Calculated properties

Task: estimate the HSE06 ΔSCF on r2SCAN+rVV10 geometries result for a surface O atom (bonded to Si, and to Hf of the adsorbate; 0.3 Å below the adsorbate-free surface's top heavy atom) beside the adsorbed product of the step O-H* + Hf(NEt2)4 → O-Hf(NEt2)3* + HNEt2 on α-cristobalite SiO$_2$ (101) with silanol number α$_{OH}$ = 4.9 nm⁻² (single silanols) (at a coverage of 0.61/nm²) (remark: its lab check passed, but had no case like this; the product may have lower forms).
Answer: oxygen 1s ionisation energy referred to the adsorbate-free surface's vacuum level after calibration against a single measured line 536.23 eV and O 1s relative binding energy (substrate line set to zero) -1.72 eV